Calculated properties

gaseous La(NH2)(OEt)2, name: amidodiethoxolanthanum by G0W0@ωB97X-D3(BJ)//ωB97X-D3(BJ) (remark: not checked against measurements) => binding energy of occupied level 7 counted down from the HOMO, degenerate levels counted once 13.5 eV, binding energy of occupied level 8 counted down from the HOMO, degenerate levels counted once 14.6 eV, binding energy of occupied level 9 counted down from the HOMO, degenerate levels counted once 14.8 eV, binding energy of occupied level 10 counted down from the HOMO, degenerate levels counted once 15.0 eV, binding energy of occupied level 11 counted down from the HOMO, degenerate levels counted once 15.5 eV, binding energy of occupied level 12 counted down from the HOMO, degenerate levels counted once 19.4 eV
gaseous Zr(NMe2)3(OSiH3), name: tris(dimethylamido)(siloxo)zirconium by binary-encounter-Bethe (BEB) theory on Hartree-Fock orbitals with an ωB97M-V threshold (remark: not checked against measurements) => total electron-impact ionization cross section at 50 eV 30.6 Å², total electron-impact ionization cross section at 70 eV 32.7 Å², total electron-impact ionization cross section at 100 eV 32.0 Å², total electron-impact ionization cross section at 200 eV 25.6 Å², total electron-impact ionization cross section at 500 eV 15.1 Å², total electron-impact ionization cross section at 1000 eV 9.14 Å²
bare Ru(0001), band of the symmetric Ru-C stretch of CH2 bonded to C and three Ru (mixed with the skeletal bend at Ru bonded to C and 9 Ru; one mode per cell) at the reacting site before the step ZnEt* → Zn* + Et* (earlier: ZnEt2 dissociates at its bond to Et), 1.0 nm² cell by DFT (PBEsol) (remark: not checked against measurements) => out-of-plane IR intensity per cell 0.1 km/mol
clean Ge(100)-p(2×2) with buckled dimers, C atom (in CH3; bonded to 3 H, and to Ge of the surface; one of 2 alike) of the adsorbed product of the step InMe2* → InMe* + Me* (earlier: InMe3 dissociates at its bond to Me), adsorption density 0.78 nm⁻² by r2SCAN ΔSCF on r2SCAN+rVV10 geometries (remark: its lab check passed, but had no case like this; the product may have lower forms) => C 1s BE (vs. E_vac of the adsorbate-free surface, one-point calibration to experiment) 288.64 eV
hydroxylated α-Al2O3(0001) slab bearing 15.3 bridging OH per square nanometer of surface, band of the rock of CH3 bonded to N (mixed with the bend of OH bonded to two Al; the 2nd highest in wavenumber of 3 such; 2 modes per cell) at the reacting site before the step O-H* + O-SiMe2(NMe2)* → (O)2SiMe2* + HNMe2 (earlier: SiMe2(NMe2)2 binds at O-H and loses NMe2 as HNMe2), 1.4 nm² per periodic cell by DFT (PBEsol) (remark: such values missed their lab check in r2SCAN+rVV10) => mean harmonic wavenumber weighted by IR intensity 1154 cm-1
substitutional B on the Cu site in amorphous Cu50Zr50, mean of the per-site values by DFT (r2SCAN) (remark: not checked against measurements; a learned potential made the glass) => energy of substitution with B and Cu chemical potentials taken from the bulk elements -0.28 eV
formation of AlI2* and I* from AlI3* on the Al/Sc-terminated Al3Sc(111) slab with Al preadsorbed at an areal density of 16.4 nm⁻², slab cell with a surface area of 1.16 nm² by r2SCAN+rVV10//rev-vdW-DF2 (remark: the same calculation in rev-vdW-DF2 missed its lab check on clean surfaces' barriers; the surface itself rearranges; counts from the reactant's rearranged layer) => transition-state energy referenced to the vapor-phase reactant -2.00 eV, ΔE_TS relative to the clean surface (gas-phase reference for both) 0.35 eV
4H-SiC (11-20), clean, surface C atom (bonded to H and 3 Si; level with the adsorbate-free surface's top heavy atom) beside reacted EtSH (split into C2H5S (on Si) and H (on C)), adsorption density 0.93 nm⁻² by r2SCAN+rVV10 (remark: other products may be lower) => bond length d(C-H) 1.10 Å, smallest bonded C–Si distance 1.82 Å, longest C–Si bond length 1.90 Å
GaAs, v_As–Mg_Ga pair, q = +2 by DFT (r2SCAN) (remark: such values missed their lab check, which had only other elements; one k-point can split like atoms by about 0.3 eV) => initial-state Ga 2p core-level shift (CLS) in binding energy vs. pristine bulk, mean over 3 atoms 3.7 Å from the defect centre 1.10 eV, initial-state Ga 2p core-level shift (CLS) in binding energy vs. pristine bulk, mean over 3 atoms 4.9 Å from the defect centre 0.25 eV
elementary step NiCl2* → NiCl* + Cl* on NiSi(111) (Ni/Si termination) precovered with 6.9 Cl nm⁻², slab cell with a surface area of 1.16 nm² by harmonic transition-state theory on RPBE//rev-vdW-DF2 (remark: the saddle has no imaginary mode on a rigid slab; the layer rearranges into a higher form than its reference, and a lower one may exist) => log10 γ (reaction probability per gas-phase collision with the surface, no blocking by the layer, 300 °C) -4.1
TiN in Fm-3m, Os_i diffusion by DFT (r2SCAN) => Bader charge on Os at the saddle point 0.00 e, local magnetic moment on Os in the transition state 0 μ_B, transition-state relaxation volume 26.0 Å^3, nearest osmium-nitrogen distance at the transition state 1.91 Å, nearest osmium-titanium distance at the transition state 2.03 Å
hafnon (HfSiO4), Ti_Hf–Al_Si pair, ground-state structure at each charge state q by DD-r2SCAN (remark: not checked against measurements) => charge-state +1 relaxation volume, Fermi level pinned to the valence band edge -1.0 Å^3, trace of the relaxation volume tensor for q = +1, E_F at the CBM 2.9 Å^3
interstitial C at the Si-terminated CoSi2(111)/Si-terminated 3C-SiC(111) coincidence interface, solute coverage 1 atom per 1.10 nm², 9:13 coincidence cell, 13.9° rotation, SiC strained 1.5% and 1.5% by DFT (r2SCAN) (remark: this method missed its lab check; an idealized interface, with no sites tried inside the SiC; it's nearly two separate defects in one place; on the faces it's nearly two separate defects) => change in Griffith work of interfacial separation per solute atom (Rice-Wang, negative if embrittling), solute on the CoSi2 fracture surface 0.71 eV, change in ideal work of separation per unit area on solute segregation, solute remaining on the CoSi2 surface 0.10 J/m²
the gas-phase dissociation CrO2(NMe2)2⁻ → CrO(NMe2)2⁻ + O by ωB97M-V//ωB97X-D3(BJ) (remark: not checked against measurements; the double hybrid and the other functionals disagree) => 0 K dissociation energy 5.38 eV
amorphous SiO2 surface model (OH coverage = 4.1 nm⁻²), band of the antisymmetric Hf-Cl stretch of Cl bonded to Hf (one mode per cell) at the reacting site after the step O-H* + HfCl4 → O-HfCl3* + HCl, 1.5 nm² per periodic cell by DFT (PBEsol) (remark: such values missed their lab check in r2SCAN+rVV10; one small patch, and a learned potential made the glass; the product may have lower forms; less sure, as it couples to atoms that were held) => harmonic vibrational frequency 325 cm-1
monoclinic ZrO2 in P21/c, Al on Zr's site next to Cl on O's site, charge 0, on the O site with 3 Zr at 2.05 to 2.16 Å, atom: Al with 5 O at 1.81 to 2.03 Å and 1 Cl at 2.30 Å, part of the defect by DFT (r2SCAN) => ground-state Bader charge of Al 2.50 e
amorphous oxide of In and Zn in the atomic ratio 2:1, Zn atom (bonded to 4 O; 2.95 Å from the defect) at interstitial H (charge -1; as a hydroxyl; nearest metals Zn at 2.5 Å, Zn at 2.6 Å, Zn at 2.6 Å, In at 2.7 Å and In at 2.8 Å) by HSE06 on r2SCAN geometries (remark: such values missed their lab check; a learned potential made the glass; it may ionize in a larger cell; metals trap two of the electrons, and in HSE06 such forms are almost never as stable as charge +1; the sign means little, as η is near 1) => electric quadrupole interaction constant C_Q(⁶⁷Zn) -21.3 MHz
the aqueous cleavage of the Si-P bond of SiF3-PH2 (a cluster model of phosphorus-doped silicon) by HF2⁻, 3 further explicit waters, etchant at 1 mol/L, associative path by ωB97M-V/SMD//B3LYP-D4 (remark: this method missed its lab check; rough, as its top isn't a saddle) => ΔG‡ at 25 °C (maximum rise in G from the reactants or any prior minimum) 33.3 kJ/mol, log10 of the Eyring rate constant per bond (s⁻¹) at 25 °C and 1 M etchant 7.0
HCO on Rh(111) at an initial Cp coverage of 1.3 nm⁻², slab cell with a surface area of 1.57 nm² by rev-vdW-DF2 => smallest bond length between C of the adsorbate and Rh of the surface 2.07 Å, smallest bond length between O of the adsorbate and Rh of the surface 2.10 Å, C–H bond length in the adsorbate 1.11 Å, C–O bond length in the adsorbate 1.30 Å
HfZrO4 in Pc, Al on Zr's site next to La on Hf's site, polar orthorhombic phase, Hf and Zr in alternate (001) planes, charge -1, spin 1/2, about C1 symmetry, nucleus: O with 1 Al at 1.88 Å, 1 Hf at 2.11 Å, 1 O at 2.11 Å and 1 La at 2.49 Å, with the most spin by hybrid DFT (HSE06) (remark: this charge is never the stable one) => ¹⁷O principal hyperfine coupling constant (smallest in magnitude) 18.9 MHz, principal component of A(¹⁷O) with the second-largest magnitude 20.7 MHz, principal component of A(¹⁷O) with the largest absolute value -218 MHz, core-polarization contribution to the ¹⁷O isotropic hyperfine coupling constant 68.1 MHz
pristine monoclinic HfO2(-111), N atom (bonded to 2 C and Ta; one of 3 alike) of intact adsorbed Ta(NMe2)5, adsorption density 0.76 nm⁻² by r2SCAN on r2SCAN+rVV10 geometries (remark: partly dissociated, with a bond stretched by over 18%) => ground-state Bader charge of N -1.27 e, Bader charge of N with the core hole (hole charge included) -1.19 e, extra electrons in the adsorbate's Bader volumes with the core hole relative to the ground state (overestimate of charge transfer) 0.18, range (max − min) of N 1s shifts over like atoms in the initial-state approximation 0.19 eV
pristine Mo(110), C atom (bonded to H and 2 C, and to Mo of the surface; C-C 1.43 to 1.45 Å, C-surface Mo 2.20 Å; one of 2 alike) of intact adsorbed pyridine, adsorption density 0.89 nm⁻² by RPBE ΔSCF on r2SCAN+rVV10 geometries (remark: not checked against measurements) => core-level C 1s binding-energy shift (relative to C bonded to H and 2 C in gaseous pyridine, the lower in binding energy of 2 such, after adding the adsorbate-free surface's work function) -2.18 eV
BiSbTe3 in P2/m, Y_Bi, chemically ordered alloy by DD-RSH-CAM => nearest-neighbor Y-Te distance (charge state 0) 3.07 Å, magnitude of the Y displacement from its lattice site for defect charge 0 0.16 Å
substitutional C on the O site plus added H near the a-SiO2/a-InGaZnO4 heterointerface (interface model 2), z = 1.9 Å into amorphous InGaZnO4, with z = 0 at interface 1 by hybrid DFT (HSE06) (remark: one site in one model; its depth differs with its charge) => net spin polarization N↑ − N↓ in charge state +3 0.00 μ_B